When amorphous tantalum titanium zirconium oxide (Ti/(Ta+Ti+Zr) = 0.42, Zr/(Ta+Ti+Zr) = 0.08) is calculated with r²SCAN+rVV10 (remark: a learned potential made the glass), the density is 6.074 g/cm^3, the elastic modulus is 103 GPa, the mean cationic coordination number ⟨CN⟩ is 5.69, the avg. bond length is 1.968 angstrom and the formation energy is -3.17 eV per atom.
We ran r2SCAN on Zr-B-Cu metallic glass (25 at.% B and 22 at.% Cu, balance Zr) (remark: a learned potential made the glass) and found that its density is 6.617 g/cm^3, its mean coordination number ⟨r⟩ is 11.4, its avg. bond length is 2.825 angstrom and its formation energy is -0.200 eV per atom.